Relaxed structures from a DFT study of the reaction SiH2Cl2* → SiHCl2* + H* on Ru/Si-terminated CsCl-type RuSi(110) precovered with 2.1 tmm per nm²

They can include metastable forms and reference structures, such as a clean host or a free molecule. Learned potentials proposed many of the starting structures, and made any amorphous part.

A slab (C8H12Ru32Si32), relaxed in rev-vdW-DF2 with the first 32 atoms held:
84
Lattice="10.1525 0 0 -3.3842 9.5719 0 0 0 22.5" pbc="T T F"
Ru 0.846 1.196 6
Si 3.384 1.196 6
Ru 5.922 1.196 6
Si 8.46 1.196 6
Si 0 3.59 6
Ru 2.538 3.59 6
Si 5.076 3.59 6
Ru 7.614 3.59 6
Ru -0.846 5.982 6
Si 1.692 5.982 6
Ru 4.23 5.982 6
Si 6.768 5.982 6
Si -1.692 8.375 6
Ru 0.846 8.375 6
Si 3.384 8.375 6
Ru 5.922 8.375 6
Si 0 0 8.072
Ru 2.538 0 8.072
Si 5.076 0 8.072
Ru 7.614 0 8.072
Ru -0.846 2.393 8.072
Si 1.692 2.393 8.072
Ru 4.23 2.393 8.072
Si 6.768 2.393 8.072
Si -1.692 4.786 8.072
Ru 0.846 4.786 8.072
Si 3.384 4.786 8.072
Ru 5.922 4.786 8.072
Ru -2.538 7.179 8.072
Si 0 7.179 8.072
Ru 2.538 7.179 8.072
Si 5.076 7.179 8.072
Ru 0.847 1.195 10.105
Ru 5.922 1.196 10.067
Ru 2.57 3.568 10.09
Ru 7.665 3.579 10.091
Ru -0.847 5.982 10.075
Ru 4.231 5.981 10.072
Ru 0.795 8.385 10.092
Ru 5.888 8.397 10.091
Si 3.416 1.169 10.238
Si 8.427 1.223 10.241
Si 0.009 3.618 10.187
Si 5.101 3.565 10.205
Si 1.7 6.006 10.153
Si 6.76 5.956 10.154
Si -1.703 8.345 10.187
Si 3.358 8.398 10.205
Si 1.658 2.461 12.121
Ru 5.915 4.775 12.112
Ru 0.886 4.862 12.097
Ru 7.571 7.103 12.097
Ru 2.547 7.182 12.111
Si -3.354 9.502 12.12
Ru 7.679 0.054 12.239
Ru 4.157 2.337 12.239
Ru -0.775 2.412 12.24
Si 8.46 4.753 12.21
Si -0.002 7.209 12.208
Ru -0.917 9.549 12.243
Si 3.395 4.789 12.286
Si 5.064 7.171 12.285
Si 6.587 2.404 12.755
Si 1.862 9.548 12.751
C 8.219 0.321 14.395
C 3.607 2.058 14.388
C 3.467 0.603 14.511
C 8.354 1.775 14.521
C -0.566 2.452 14.521
C -1.152 9.504 14.525
H 2.687 2.604 14.637
C 7.089 2.551 14.616
H 5.755 9.347 14.641
C 1.348 9.397 14.607
H 1.333 0.495 14.765
H 0.335 1.893 14.766
H -0.55 3.494 14.846
H -1.173 8.461 14.846
H 7.243 3.598 14.906
H 1.188 8.347 14.889
H 4.448 2.463 14.961
H 3.991 9.483 14.961
H 5.442 0.288 15.305
H 6.373 2.079 15.302
